Q: What does B1WC give for cadmium substituting for magnesium in LiNbO3-type MgTiO3 [R3c] (site fraction 1/8)?
A: The theoretical largest spacing between adjacent energy levels near the Fermi level is 4.738 eV and the theoretical ε(lowest unoccupied) − ε(highest occupied) is 4.738 eV.
In experiments on undoped MgTiO3 (R-3), the band gap is 3.7 eV (298 K).

Task: estimate the r²SCAN result for barium substituting for strontium in SrLaSi4 [I-4m2] (site fraction 1/9).
Answer: ΔE_sub 0.24 eV

Task: estimate the TM result for rhodium substituting for aluminum in D019 Ti3Al (site fraction 1/6).
Answer: ΔE_sub 0.56 eV

Task: estimate the PET-OMat-S (machine-learned potential) result for Ti4Ag3(110) [I4/mmm] (10.2 Å thick layer).
Answer: E_surf 1.58 J/m^2

Task: estimate the r2SCAN+D3(BJ)-ATM result for the (100) surface of Cd2SSe [Pmmn] (7.8 Å film).
Answer: conduction band minimum below the vacuum level 4.77 eV

Q: What does MS-PBEl give for Zr2Si [I4/mcm]?
A: The near-Fermi-level density of states (DOS, window half-width ≈ 0.4 eV) is 0.569 states/eV per atom.

Q: What does MS1 give for Mn2PtPd(110) [Pmmm] (8.9 Å thick layer) (remark: not the ground state)?
A: The total magnetic moment per atom is 2.30 Bohr magnetons per atom.

Task: estimate the PBEsol result for silver substituting for palladium in MnPd2Ga [P4/mmm] (site fraction 1/16).
Answer: cell parameter a 3.962 Å, lattice constant c 3.638 Å, average of the 12 shortest interatomic distances from the doping site 2.752 Å and volume change per atom 0.485 %